First-principles data

We ran r2SCAN on Ta2NbMoCo8 (P3m1) and found that its D(E) averaged from about 0.4 eV below to about 0.4 eV above E_F is 1.184 states/eV per atom, its degree of spin polarisation around E_F is -20.93 % and its maximum local spin moment is 1.689 μB.
We ran r²SCAN+rVV10 on a neutral Mn-on-Te antisite defect (Mn_{Te}) in MnTe2 (Cmcm, No. 63) (Te-rich limit, 24-atom supercell) and found that its formation energy is 1.00 eV.
When Ag2Te3 (Immm) is calculated with r2SCAN, the unit cell dimension a is 3.265 angstrom, the b lattice parameter is 8.787 angstrom, the unit cell dimension c is 10.05 angstrom, the volumetric mass density is 6.895 g cm⁻³, the mean nearest-neighbour (NN) spacing is 2.799 angstrom and the minimum distance between any two atoms is 2.776 angstrom.
We ran r2SCAN on ZnGa2SnN4 (Pmm2) and found that its mean atomic volume is 12.5 A^3/atom.
When Ag substituting for Hg (Ag_{Hg}) (site 1 of 2) in Hg2GeSiAs4 (I-4, No. 82) (1/8 substitution) is calculated with r2SCAN, the substitution energy E_sub is 0.47 eV.
When a neutral Al vacancy (site 2 of 2) in GaAl3Sb4 (I-42m) (32-atom cell, from the pure elements) is calculated with PBEsol (remark: doubtful), the formation energy is 2.18 eV.
We ran N12 on a neutral Ge-on-Sn antisite (site 1 of 6) in Sn3Ge3Si (P1) (42-atom cell) (remark: doubtful) and found that its D(E) averaged from about 0.4 eV below to about 0.4 eV above E_F is 0.103 states/eV per atom.
When Y6Cu4AgAu (I4/mmm, No. 139) is calculated with WC, the mean atomic volume is 20.7 A^3/atom.
When Ca3Ag2Zn(110) (P4/mmm, No. 123) (d_slab = 7.7 Å) is calculated with HSE06, the calculated energy band gap is 0.00 eV.
When RuPdGaAl (F-43m, No. 216) is calculated with r2SCAN, the unit cell dimension a is 6.027 angstrom.
When the neutral Bi self-interstitial (Bi_{i}) in In10Sn4Bi (I4/m, No. 87) (30-atom supercell, elemental reference states) is calculated with PBEsol (remark: doubtful: the cell, or its vacuum, may be too small for this result), the formation energy is -0.53 eV.
We ran r2SCAN on the (110) surface of BaAg3Sb2 (C2/m) (8.8 Å film) and found that its D(E) averaged from about 0.2 eV below to about 0.2 eV above E_F is 0.199 states/eV per atom.
We ran LDA on a two-dimensional structure of Bi2Te3 (R3m, No. 160) (2L) and found that its average electron effective mass is 0.07 mₑ.
We ran r²SCAN+SOC on LuSc3C2F4 (Cm) (remark: doubtful: it includes the strain energy of another functional's geometry) and found that its E_f is -2.71 eV per atom.
When ZnHgGeTe4 (C2, No. 5) is calculated with PBEsol, the mean atomic volume is 30.4 A^3/atom.
We ran r2SCAN on Ta substituting for Zr (Ta_{Zr}) (site 1 of 4) in ordered Zr0.625Ti0.375N (Cmm2, No. 35) (1/10 substitution) and found that its D(E) averaged from about 0.4 eV below to about 0.4 eV above E_F is 0.377 states/eV per atom.
When Ti3Ru3Ir2PtSn3 (Imm2, No. 44) is calculated with PBEsol, the D(E) averaged from about 0.4 eV below to about 0.4 eV above E_F is 0.376 states/eV per atom, the arithmetic mean of the Voigt and Reuss shear moduli is 92.48 GPa, the VRH-averaged elastic modulus E is 243.8 GPa, the largest normal-mode wavenumber at the simulation cell's Brillouin-zone center is 252.3 cm-1, the alloy formation enthalpy from the I-4m2 parent compounds TiRuIrSn and TiRuPtSn is -1.614 meV atom⁻¹ and the ν (Hill average) is 0.318.
When a neutral Ni-on-Co antisite defect (Ni_{Co}) in Co4NiSi5 (P4/m, No. 83) (supercell size: 30 atoms) is calculated with r2SCAN (remark: doubtful: the cell may not be fully relaxed), the mean radial displacement of the defect's first coordination shell (positive outward) is 0.020 angstrom and the largest displacement of a host atom is 0.154 angstrom.
When the neutral Se vacancy (V_{Se}) (3-fold site) in LaRh6Se8 (R-3, No. 148) (supercell size: 30 atoms) is calculated with HSE12s, the D(E) averaged from about 0.4 eV below to about 0.4 eV above E_F is 0.297 states/eV per atom.
When Sc8C4S2TeSe (Imm2, No. 44) is calculated with PBEsol, the D(E) averaged from about 0.4 eV below to about 0.4 eV above E_F is 0.176 states/eV per atom and the alloy formation enthalpy from the P-6m2 parent compounds Sc4C2SSe and Sc4C2STe is 12.03 meV atom⁻¹.
When InCrO2 (R-3m) is calculated with r²SCAN+rVV10, the maximum local spin moment is 2.593 μB.
We ran LDA on ordered AlP0.5Sb0.5(110) (Pmc21, No. 26) (d_slab = 10.6 Å) (remark: doubtful: it includes the strain energy of another functional's geometry) and found that its surface energy σ is 0.71 J/m².
When Cu2ZnSiS3Se(010) (Cm, No. 8) (d_slab = 14.8 Å) is calculated with HSE06, the mean nearest-neighbour (NN) spacing is 2.210 angstrom, the film thickness (nucleus to nucleus) is 15.04 angstrom and the minimum distance between any two atoms is 2.058 angstrom.
When chalcopyrite CdGeP2 (I-42d, No. 122) is calculated with HSEsol, the calculated energy band gap is 1.61 eV. Measurements on it find a band gap of 1.72 eV (chalcopyrite, 300 K, direct, undoped).